First-principles data

monoclinic Zn2MoO4(SeO3) (P21, No. 4) by DFT-r2SCAN -> max. longitudinal piezo coefficient e 0.39 C m⁻², highest longitudinal piezoelectric charge constant d 10.2 pC/N, largest shear piezoelectric modulus d 11.6 pC/N, unsigned hydrostatic piezo coefficient dh 6.1 pC/N, largest longitudinal open-circuit electric field per unit uniaxial stress 125 mV m/N, largest squared electromechanical coupling coefficient for thickness vibration 3.5 %
orthorhombic BaLaAlO4 (P212121, No. 19) by DFT-r2SCAN -> max. longitudinal piezo coefficient e 0.08 C m⁻², highest longitudinal piezoelectric charge constant d 0.7 pC/N, largest shear piezoelectric modulus d 2.0 pC/N, unsigned hydrostatic piezo coefficient dh 0.0 pC/N, largest longitudinal open-circuit electric field per unit uniaxial stress 3.9 mV m/N, largest squared electromechanical coupling coefficient for thickness vibration 0.0 %
tetragonal YScO2S (P4mm, No. 99) by DFT-r2SCAN -> max. longitudinal piezo coefficient e 0.43 C m⁻², highest longitudinal piezoelectric charge constant d 4.7 pC/N, largest shear piezoelectric modulus d 10.4 pC/N, unsigned hydrostatic piezo coefficient dh 2.5 pC/N, largest longitudinal open-circuit electric field per unit uniaxial stress 43.1 mV m/N, largest squared electromechanical coupling coefficient for thickness vibration 1.4 %
rhombohedral InTe (R3m, No. 160) by r²SCAN+rVV10 and r²SCAN -> max. longitudinal piezo coefficient e 0.07 C m⁻², highest longitudinal piezoelectric charge constant d 2.5 pC/N, largest shear piezoelectric modulus d 4.9 pC/N, unsigned hydrostatic piezo coefficient dh 1.8 pC/N, largest longitudinal open-circuit electric field per unit uniaxial stress 27.9 mV m/N, largest squared electromechanical coupling coefficient for thickness vibration 0.1 %
triclinic BOS (P1, No. 1) by r²SCAN+rVV10 and r²SCAN -> max. longitudinal piezo coefficient e 0.19 C m⁻², largest squared electromechanical coupling coefficient for thickness vibration 5.9 %, maximum e31,f 0.50 C m⁻²
tetragonal Rb4CdV5O15Cl (P4, No. 75) by DFT-r2SCAN -> max. longitudinal piezo coefficient e 0.54 C m⁻², highest longitudinal piezoelectric charge constant d 26.1 pC/N, largest shear piezoelectric modulus d 23.2 pC/N, unsigned hydrostatic piezo coefficient dh 17.1 pC/N, largest longitudinal open-circuit electric field per unit uniaxial stress 352 mV m/N, largest squared electromechanical coupling coefficient for thickness vibration 14.2 %
VMoO5 (Cm) by r²SCAN+U and HSE06 -> max. longitudinal piezo coefficient e 2.33 C m⁻², highest longitudinal piezoelectric charge constant d 11.9 pC/N, largest shear piezoelectric modulus d 26.0 pC/N, unsigned hydrostatic piezo coefficient dh 10.2 pC/N, largest longitudinal open-circuit electric field per unit uniaxial stress 63.7 mV m/N, largest squared electromechanical coupling coefficient for thickness vibration 13.1 %
triclinic Zr9VO20 (P1, No. 1) by r²SCAN+U and HSE06 -> max. longitudinal piezo coefficient e 0.50 C m⁻², highest longitudinal piezoelectric charge constant d 13.6 pC/N, largest shear piezoelectric modulus d 18.6 pC/N, unsigned hydrostatic piezo coefficient dh 4.5 pC/N, largest longitudinal open-circuit electric field per unit uniaxial stress 101 mV m/N, largest squared electromechanical coupling coefficient for thickness vibration 1.3 %
rhombohedral BaGa2As2O7 (R32, No. 155) by DFT-r2SCAN -> max. longitudinal piezo coefficient e 0.22 C m⁻², highest longitudinal piezoelectric charge constant d 3.6 pC/N, largest shear piezoelectric modulus d 7.2 pC/N, unsigned hydrostatic piezo coefficient dh 0.0 pC/N, largest longitudinal open-circuit electric field per unit uniaxial stress 33.4 mV m/N, largest squared electromechanical coupling coefficient for thickness vibration 0.4 %
orthorhombic Ag3TaSe2S2 (Cmm2, No. 35) by r²SCAN+rVV10 and r²SCAN -> max. longitudinal piezo coefficient e 0.06 C m⁻², highest longitudinal piezoelectric charge constant d 4.2 pC/N, largest shear piezoelectric modulus d 7.9 pC/N, unsigned hydrostatic piezo coefficient dh 0.1 pC/N, largest longitudinal open-circuit electric field per unit uniaxial stress 89.4 mV m/N, largest squared electromechanical coupling coefficient for thickness vibration 0.2 %
rhombohedral HfP2Se6 (R3, No. 146) by r²SCAN+rVV10 and r²SCAN -> max. longitudinal piezo coefficient e 0.08 C m⁻², highest longitudinal piezoelectric charge constant d 2.2 pC/N, largest shear piezoelectric modulus d 4.6 pC/N, unsigned hydrostatic piezo coefficient dh 0.4 pC/N, largest longitudinal open-circuit electric field per unit uniaxial stress 21.4 mV m/N, largest squared electromechanical coupling coefficient for thickness vibration 0.1 %
rhombohedral BiScTe3 (R3m, No. 160) by r²SCAN+rVV10 and r²SCAN -> max. longitudinal piezo coefficient e 1.08 C m⁻², highest longitudinal piezoelectric charge constant d 20.4 pC/N, largest shear piezoelectric modulus d 26.3 pC/N, unsigned hydrostatic piezo coefficient dh 24.3 pC/N, largest longitudinal open-circuit electric field per unit uniaxial stress 117 mV m/N, largest squared electromechanical coupling coefficient for thickness vibration 12.0 %
monoclinic Mg2HgTe3 (Cc, No. 9) by r²SCAN+rVV10 and r²SCAN -> max. longitudinal piezo coefficient e 0.16 C m⁻², highest longitudinal piezoelectric charge constant d 4.2 pC/N, largest shear piezoelectric modulus d 7.2 pC/N, unsigned hydrostatic piezo coefficient dh 0.2 pC/N, largest longitudinal open-circuit electric field per unit uniaxial stress 45.9 mV m/N, largest squared electromechanical coupling coefficient for thickness vibration 0.4 %
monoclinic Sr6Y2Al4O15 (C2, No. 5) by DFT-r2SCAN -> max. longitudinal piezo coefficient e 0.51 C m⁻², highest longitudinal piezoelectric charge constant d 4.0 pC/N, largest shear piezoelectric modulus d 6.8 pC/N, unsigned hydrostatic piezo coefficient dh 2.6 pC/N, largest longitudinal open-circuit electric field per unit uniaxial stress 24.8 mV m/N, largest squared electromechanical coupling coefficient for thickness vibration 0.9 %
Sc2TeO6 (P321) by DFT-r2SCAN -> max. longitudinal piezo coefficient e 0.17 C m⁻², highest longitudinal piezoelectric charge constant d 1.1 pC/N, largest shear piezoelectric modulus d 2.2 pC/N, unsigned hydrostatic piezo coefficient dh 0.0 pC/N, largest longitudinal open-circuit electric field per unit uniaxial stress 8.2 mV m/N, largest squared electromechanical coupling coefficient for thickness vibration 0.1 %
tetragonal CuIn5Se8 (P-42m, No. 111) by r²SCAN+rVV10 and r²SCAN -> max. longitudinal piezo coefficient e 0.29 C m⁻², highest longitudinal piezoelectric charge constant d 5.5 pC/N, largest shear piezoelectric modulus d 10.8 pC/N, unsigned hydrostatic piezo coefficient dh 0.0 pC/N, largest longitudinal open-circuit electric field per unit uniaxial stress 50.8 mV m/N, largest squared electromechanical coupling coefficient for thickness vibration 1.1 %
MnInTaO6 (P42nm) by r²SCAN+U and HSE06 -> max. longitudinal piezo coefficient e 0.40 C m⁻², highest longitudinal piezoelectric charge constant d 1.5 pC/N, largest shear piezoelectric modulus d 3.4 pC/N, unsigned hydrostatic piezo coefficient dh 1.3 pC/N, largest longitudinal open-circuit electric field per unit uniaxial stress 8.2 mV m/N, largest squared electromechanical coupling coefficient for thickness vibration 0.3 %
orthorhombic Mg3HgSe4 (Pmn21, No. 31) by r²SCAN+rVV10 and r²SCAN -> max. longitudinal piezo coefficient e 0.37 C m⁻², highest longitudinal piezoelectric charge constant d 8.6 pC/N, largest shear piezoelectric modulus d 14.3 pC/N, unsigned hydrostatic piezo coefficient dh 0.5 pC/N, largest longitudinal open-circuit electric field per unit uniaxial stress 99.1 mV m/N, largest squared electromechanical coupling coefficient for thickness vibration 2.0 %
alpha-TeO2 (P41212) by DFT-r2SCAN -> max. longitudinal piezo coefficient e 0.00 C m⁻², highest longitudinal piezoelectric charge constant d 0.0 pC/N, largest shear piezoelectric modulus d 9.4 pC/N, unsigned hydrostatic piezo coefficient dh 0.0 pC/N, largest longitudinal open-circuit electric field per unit uniaxial stress 0.0 mV m/N, largest squared electromechanical coupling coefficient for thickness vibration 0.0 %
tetragonal Ag2ZnSiTe4 (I-42m, No. 121) by r²SCAN+rVV10 and r²SCAN -> max. longitudinal piezo coefficient e 0.03 C m⁻², highest longitudinal piezoelectric charge constant d 0.8 pC/N, largest shear piezoelectric modulus d 1.8 pC/N, unsigned hydrostatic piezo coefficient dh 0.0 pC/N, largest longitudinal open-circuit electric field per unit uniaxial stress 7.3 mV m/N, largest squared electromechanical coupling coefficient for thickness vibration 0.0 %
orthorhombic BaZnGeSe4 (Ama2, No. 40) by r²SCAN+rVV10 and r²SCAN -> max. longitudinal piezo coefficient e 0.12 C m⁻², highest longitudinal piezoelectric charge constant d 4.4 pC/N, largest shear piezoelectric modulus d 8.2 pC/N, unsigned hydrostatic piezo coefficient dh 0.0 pC/N, largest longitudinal open-circuit electric field per unit uniaxial stress 55.1 mV m/N, largest squared electromechanical coupling coefficient for thickness vibration 0.4 %
tetragonal Mg4Te3Se (P-4m2, No. 115) by r²SCAN+rVV10 and r²SCAN -> max. longitudinal piezo coefficient e 0.20 C m⁻², highest longitudinal piezoelectric charge constant d 5.1 pC/N, largest shear piezoelectric modulus d 9.1 pC/N, unsigned hydrostatic piezo coefficient dh 0.0 pC/N, largest longitudinal open-circuit electric field per unit uniaxial stress 78.1 mV m/N, largest squared electromechanical coupling coefficient for thickness vibration 0.9 %
tetragonal Ti2Pt2AlSb (I-42d, No. 122) by DFT-r2SCAN -> max. longitudinal piezo coefficient e 0.27 C m⁻², highest longitudinal piezoelectric charge constant d 1.7 pC/N, largest shear piezoelectric modulus d 3.5 pC/N, unsigned hydrostatic piezo coefficient dh 0.0 pC/N, largest longitudinal open-circuit electric field per unit uniaxial stress 8.3 mV m/N, largest squared electromechanical coupling coefficient for thickness vibration 0.1 %
monoclinic BaSi7N10 (Pc, No. 7) by DFT-r2SCAN -> max. longitudinal piezo coefficient e 0.27 C m⁻², highest longitudinal piezoelectric charge constant d 1.5 pC/N, largest shear piezoelectric modulus d 2.3 pC/N, unsigned hydrostatic piezo coefficient dh 0.5 pC/N, largest longitudinal open-circuit electric field per unit uniaxial stress 13.0 mV m/N, largest squared electromechanical coupling coefficient for thickness vibration 0.2 %